Simulation summary

Within GGA-PBE, KBCl4 [Ama2, no. 40] is found to have a calculated density of 1.81 g/cc, an energy relative to competing phases of -33 meV/atom and an E_coh of 3.51 eV per atom.
Within r²SCANh, Si3P4S12 [I-43d, no. 220] is found to have a calculated minimum vertical gap between the valence and conduction bands of 3.73 eV, a calculated density of 1.97 g/cc and an energy relative to competing phases of 58 meV/atom.
LiAlC [R-3m, no. 166] was studied in r²SCAN+rVV10, where its heat of formation equals -0.23 eV per atom.
Within GGA-PBE, Hf2Pd2In [P42/mnm] is found to have a volume of 19.3 Å³/atom.